DFT results

InGaZnO4 (amorphous), Ga atom (neighbours O at 1.83, 1.85, 1.86 and 1.87 Å; nearest metal Zn at 2.88 Å; 3.97 Å from the defect) at interstitial H (charge +1; as a hydroxyl; nearest metals In at 2.6 Å, Ga at 2.7 Å, Zn at 2.7 Å, Zn at 2.8 Å and Ga at 3.0 Å) | r²SCAN (remark: such values missed their lab check; a learned potential made the glass) | NQCC C_Q for Ga-71: -11.7 MHz | EFG asymmetry parameter η: 0.48